Calculated properties

Task: estimate the r²SCAN+U result for Y₂CuTiO₆ (P2₁/c).
Answer: ΔE_f -3.16 eV per atom

Q: What does r2SCAN meta-GGA give for LiPd₂F₅ (P2₁/m)?
A: The ΔE_f is -1.76 eV per atom.

Task: estimate the r2SCAN meta-GGA result for KB₃CN₂ (Amm2).
Answer: ΔE_f -0.92 eV per atom

Task: estimate the HSEsol result for K₂PdP₂ (Cmcm).
Answer: ΔE_f -0.62 eV per atom